Simulation summary

formula  space group  method  theoretical minimum direct band gap [eV]
Sn3MgO4  Amm2  HSE06  2.950